DFT results

In4Ca5Sb5 (P4nc)
functional: r2SCAN+rVV10
worst-axis resistivity scaling figure of merit ρ0 × λ: 53.1 ×10⁻¹⁶ Ω m²

GaPSe2S2 (P1)
functional: r2SCAN+rVV10
stiffness coefficient c24: -4.5 GPa
stiffness coefficient c25: -0.7 GPa
stiffness coefficient c26: 1.8 GPa
stiffness coefficient c34: -0.6 GPa
stiffness coefficient c35: -4.1 GPa
stiffness coefficient c36: -0.2 GPa

Pb8O13P2 (C2/m)
functional: r2SCAN+rVV10
mean atoms-in-molecules (AIM) charge on Pb: 1.33 e
mean atoms-in-molecules (AIM) charge on P: 3.85 e
mean atoms-in-molecules (AIM) charge on O: -1.41 e

PdC10N2H10Cl4 (C2/m)
functional: r2SCAN+rVV10 shifted to the HSE06 gap
static index of refraction (electronic only): 1.93
optical dielectric constant: 3.74
refractive index at a wavelength of 589 nm: 2.02
birefringence in the long-wavelength limit: 0.450
birefringence value (Δn) at λ = 589 nm: 0.532
direct absorption edge (α = 1 μm⁻¹): 2.56 eV

Sn2SiS4 (P2_1/c)
functional: r2SCAN+rVV10
E(VB) − E(VB−1): 0.03 eV

C24H16Cl2CuN2O4 (P-1)
functional: r2SCAN+rVV10
bulk/shear modulus ratio: 2.45
speed of longitudinal sound waves: 4.07 km/s
transverse acoustic velocity: 2.09 km/s
mean sound velocity vm: 2.35 km/s
θ_Debye: 318 K
glass limit of κ_lat: 0.95 W/(m·K)

CuBa2F6 (C2/m)
functional: r2SCAN+U
largest sphere-integrated spin magnetic moment: 0.80 Bohr magnetons

CsLa3CCl6 (C2/m)
functional: r2SCAN+rVV10
atomic volume: 30 A^3/atom

ZrAmF6 (Cmme)
functional: DFT (r2SCAN)
energy above hull (E_hull): 0.0 meV per atom
atomisation energy per atom: 5.64 eV/atom
density ρ: 6.62 g/cm^3
heat of formation with spin-orbit effects included: -3.954 eV/atom

NbFr2Br5Cl (I4mm)
functional: r2SCAN+rVV10
average Bader volume of Fr: 40.6 Å³
average Bader volume of Nb: 13.1 Å³
average Bader volume of Br: 36.9 Å³
average Bader volume of Cl: 32.3 Å³

Ag2W2O7 (P-1)
functional: DFT (r2SCAN)
calculated minimum vertical gap between the valence and conduction bands: 1.88 eV
calculated band gap including spin-orbit coupling: 1.78 eV

In2ErKI6 (R3)
functional: r2SCAN+rVV10
mh (∥ ab): 0.94 mₑ
hole mass parallel to the c-axis: 3.3 mₑ

InNi6Ta (P4/mmm)
functional: DFT (r2SCAN)
unscreened Drude plasma energy: 2.36 eV
minimum unscreened ħω_p over polarizations: 2.23 eV
lowest bulk plasmon energy: 15.02 eV
plasmonic FOM (−Re ε/Im ε) at 633 nm: 0.40
αs (opaque sample): 35 %
visible light transmission (VLT) through a 10 nm film: 18 %

CuYSrSe2S (Cmcm)
functional: DFT (r2SCAN)
electron effective mass mn* (density of states): 0.61 mₑ
effective DOS Nc (T = 300 K): 1.2e+19 per cm³
E_CB2 − E_CB1: 0.44 eV
effective hole mass: 0.91 mₑ
valence band DOS mass: 1.0 mₑ
effective DOS Nv (T = 300 K): 2.6e+19 per cm³

Ra2CeRuO6 (Fm-3m)
functional: DFT (r2SCAN)
EFG tensor eigenvalue Vzz for Ra: -4.32 ×10²¹ V/m²
electric field gradient asymmetry η at the radium nucleus: 0.00
EFG tensor eigenvalue Vzz for Ru: -15.3 ×10²¹ V/m²
electric field gradient asymmetry η at the ruthenium nucleus: 0.00
unsigned quadrupole coupling constant (QCC) of Ru: 170 MHz
position of the highest-frequency peak in the ruthenium NQR spectrum: 51.1 MHz

AgZn4Ga4 (I4/mmm)
functional: DFT (r2SCAN)
optical absorption per unit volume of a small spherical particle in water between 400 and 700 nm: 3.9 μm²/μm³
optical absorption per unit volume of a small spherical particle in water between 700 and 1350 nm: 0.98 μm²/μm³